Relaxed structures from a DFT study of cleavage through a sheet of Pd on Co sites in the (111) plane of CoSi2 (Fm-3m); fluorite-type structure, 2.05 Pd per nm² or 1 per 4 primitive cells of the plane, neutral cell, cut between atomic planes 1.53 Å apart, with Si outermost on both sides

They can include metastable forms, forms that only their symmetry keeps from distorting, and reference structures, such as a clean host or a free molecule. Many lattices were held, and may come from another functional. Learned potentials proposed many of the starting structures, and made any amorphous part.

A slab (15 Co, 1 Pd and 32 Si atoms), relaxed in r2SCAN with the first 16 atoms held:
48
Lattice="7.5133 0 0 3.7567 6.5068 0 0 0 23.2" pbc="T T F"
Co 3.757 2.168 10.084
Co 7.514 2.168 10.084
Co 5.636 5.421 10.084
Co 9.392 5.421 10.084
Si 1.879 3.253 10.851
Si 5.636 3.253 10.851
Si 3.757 6.506 10.851
Si 7.514 6.506 10.851
Si 3.757 2.168 12.385
Si 7.514 2.168 12.385
Si 5.636 5.421 12.385
Si 9.392 5.421 12.385
Co 1.879 3.253 13.151
Co 5.636 3.253 13.151
Co 3.757 6.506 13.151
Co 7.514 6.506 13.151
Si 5.638 3.254 6.389
Si 9.39 3.254 6.389
Si 3.757 6.506 6.381
Si 7.514 6.503 6.389
Co 1.88 1.084 7.028
Co 5.635 1.084 7.028
Co 3.757 4.336 7.028
Co 7.514 4.337 7.045
Si 3.757 2.168 7.79
Si 7.514 2.167 7.786
Si 5.634 5.422 7.786
Si 9.394 5.422 7.786
Si 1.88 1.084 9.328
Si 5.634 1.084 9.328
Si 3.757 4.336 9.328
Si 7.514 4.337 9.338
Si 1.877 1.082 13.908
Si 5.638 1.082 13.908
Si 3.757 4.339 13.908
Si 7.514 4.337 13.885
Si 3.757 0.08 15.425
Si 1.949 3.212 15.425
Si 5.565 3.212 15.425
Si 3.757 6.506 15.421
Co 1.884 1.086 16.224
Co 5.631 1.086 16.224
Co 3.757 4.331 16.224
Pd 7.514 4.337 16.45
Si 3.757 2.168 16.887
Si 7.514 1.981 16.99
Si 5.474 5.515 16.99
Si 9.555 5.515 16.99

A periodic cell of the crystal with a sheet of the guest (Co15PdSi32), relaxed in r2SCAN with its height free:
{"group": "R-3m", "cell": {"a": 7.513, "c": 37.048}, "sites": [["Co", "3b", 0, 0, 0.5], ["Co", "6c", 0, 0, 0.2499], ["Co", "9d", 0, 0.5, 0.5], ["Co", "9e", 0, 0.5, 0], ["Co", "18h", 0.0009, 0.5005, 0.2495], ["Pd", "3a", 0, 0, 0], ["Si", "6c", 0, 0, 0.0663], ["Si", "6c", 0, 0, 0.1873], ["Si", "6c", 0, 0, 0.3118], ["Si", "6c", 0, 0, 0.438], ["Si", "18h", 0.0003, 0.5001, 0.1873], ["Si", "18h", 0.0013, 0.5006, 0.438], ["Si", "18h", 0.0015, 0.5008, 0.9369], ["Si", "18h", 0.0187, 0.5094, 0.311]]}
